DFT-r2SCAN run on O interstitial in amorphous InGaZnO4, at a site where it rests at charge 0 as a peroxide ion, with O bonded to In at 2.16 Å, In at 2.40 Å, and O bonded to Ga at 1.86 Å, In at 2.24 Å (remark: a learned potential made the glass; not checked against measurements, and a related check on crystals missed; a single hole may be bound too weakly; one site in one model; the holes would rather be in the valence band) finished: transition level below conduction band (0/-1) = 1.27 eV, transition level above valence band (0/-1) = -0.01 eV
DFT-r2SCAN run on hole-induced peroxide defect (self-trapped holes, net charge +2) in amorphous In-Ga-Zn oxide of atomic ratio In:Ga:Zn = 1:1:4, on atoms within a few Å of an O site at the top of the valence band, originally bonded to Zn at 1.87 Å, Zn at 1.94 Å, Zn at 1.96 Å (remark: a learned potential made the glass; not checked against measurements, and a related check on crystals missed; one site in one model) finished: transition level below conduction band (+2/0) = 1.21 eV, transition level above valence band (+2/0) = 0.05 eV
DFT-r2SCAN run on fluorine-on-oxygen substitutional defect in amorphous indium-gallium-zinc oxide (In:Ga:Zn molar ratio of 1:2:1), at an O site originally bonded to Ga at 1.85 Å, Ga at 1.86 Å, In at 2.22 Å (remark: a learned potential made the glass; not checked against measurements; one site in one model; in a larger cell the conduction band may take its electrons) finished: transition level below conduction band (+1/-1) = -0.80 eV
HISS run on an O vacancy in amorphous In-Zn oxide (In:Zn = 1:2), 156-atom sample no. 7 (remark: a learned potential made the glass; not checked against measurements; corrected for the glass's own relaxation) finished: transition level below conduction band (+2/0, between each charge's most stable site) = -0.25 eV
dielectric-dependent range-separated hybrid r2SCAN run on free-standing hexagonal BN monolayer with one N atom replaced by Co (remark: the conduction band edge is a weakly bound state; such values missed their lab check) finished: transition level below conduction band (+1/0) = 5.08 eV, transition level below conduction band (0/-1) = 1.67 eV
DD-PBE0 run on nitrogen-on-oxygen substitutional defect in amorphous indium-gallium-zinc oxide (In:Ga:Zn molar ratio of 1:3:2), mean over sites (remark: a learned potential made the glass; not checked against measurements, and a related check on crystals missed; a single hole may be bound too weakly) finished: transition level below conduction band (+1/0) = 1.68 eV, transition level below conduction band (0/-1) = 1.61 eV, transition level above valence band (+1/0) = 2.28 eV, transition level above valence band (0/-1) = 2.34 eV
HISS run on self-trapped-hole peroxide state (q = +2) in amorphous Ga2O3, on atoms within a few Å of an O site at the top of the valence band, originally bonded to Ga at 1.78 Å, Ga at 1.92 Å, Ga at 1.94 Å (remark: a learned potential made the glass; not checked against measurements, and a related check on crystals missed; one site in one model) finished: transition level below conduction band (+2/0) = 2.70 eV, transition level above valence band (+2/0) = 1.94 eV
HISS run on amorphous indium gallium oxide (1:5 In:Ga) with one O replaced by F, at an O site originally bonded to Ga at 1.85 Å, Ga at 1.86 Å, In at 2.18 Å (remark: a learned potential made the glass; not checked against measurements; one site in one model) finished: transition level below conduction band (+1/-1) = -0.10 eV